{"formula": "In3Cu3AuAg2Y3", "sg": "Imm2", "xc": "hybrid DFT (HSE06)", "density of states N(E) averaged over approximately E_F ± 0.4 eV [states/eV per atom]": 0.289, "mixing energy relative to YAgCuIn and YAuCuIn in the F-43m structure [meV/atom]": -0.263}
{"formula": "Rh3Mg2In", "sg": "P-3m1", "xc": "MS1", "density of states N(E) averaged over approximately E_F ± 0.4 eV [states/eV per atom]": 0.417, "mixing energy relative to RhIn and RhMg in the Pm-3m structure [meV/atom]": -88.70}
{"formula": "Ni2Rh3Hf3B", "sg": "P-62m", "xc": "vdW-DF2", "density of states N(E) averaged over approximately E_F ± 0.4 eV [states/eV per atom]": 0.546}
{"formula": "Zr4PtCu", "sg": "P4/mmm", "xc": "LDA (VWN)", "density of states N(E) averaged over approximately E_F ± 0.4 eV [states/eV per atom]": 0.722}
{"formula": "RhNiSi4", "sg": "P4/mmm", "xc": "DFT (LDA)", "remark": "doubtful", "density of states N(E) averaged over approximately E_F ± 0.4 eV [states/eV per atom]": 0.237}
{"formula": "PbSnTi6", "sg": "Amm2", "xc": "hybrid DFT (HSE06)", "density of states N(E) averaged over approximately E_F ± 0.4 eV [states/eV per atom]": 0.702, "highest Γ-point phonon frequency of the simulation cell [cm^-1]": 290.2, "mixing energy relative to Ti3Sn and Ti3Pb in the Cmcm structure [meV/atom]": 1.537}
{"formula": "Re2CoSn3", "sg": "Cmmm", "xc": "DFT (PBEsol)", "density of states N(E) averaged over approximately E_F ± 0.4 eV [states/eV per atom]": 0.937}
{"formula": "Sn3La6O2", "sg": "I4/mmm", "xc": "r2SCAN+rVV10", "density of states N(E) averaged over approximately E_F ± 0.4 eV [states/eV per atom]": 0.488}
{"formula": "Sn3Si4", "sg": "R-3m", "xc": "DFT (r2SCAN)", "density of states N(E) averaged over approximately E_F ± 0.4 eV [states/eV per atom]": 0.039}
{"formula": "Sn2Fe", "sg": "P4/mmm", "xc": "DFT (r2SCAN)", "density of states N(E) averaged over approximately E_F ± 0.4 eV [states/eV per atom]": 0.312, "spin polarization around the Fermi energy [%]": 11.59, "highest Γ-point phonon frequency of the simulation cell [cm^-1]": 199.3, "largest local spin magnetic moment μ_spin [Bohr magnetons]": 2.351, "lab value": "Sn2Fe (C16 (CuAl2 type), I4/mcm): ordered moment 1.64 μB (for Fe, 5 K)"}
{"formula": "α-Sn", "sg": "Fd-3m", "xc": "DFT (r2SCAN)", "density of states N(E) averaged over approximately E_F ± 0.4 eV [states/eV per atom]": 0.054}
{"formula": "Mo3Ta", "sg": "Immm", "xc": "r2SCAN+SOC", "density of states N(E) averaged over approximately E_F ± 0.4 eV [states/eV per atom]": 0.476}